Calculated properties

monoclinic CoLa4Rh5Sn4 (Pm) / BEEF-vdW (remark: doubtful: the average over energy may be far from the value at the Fermi level itself, and can even change the other way) / density of states within about 0.4 eV of the Fermi level: 0.684 states/eV per atom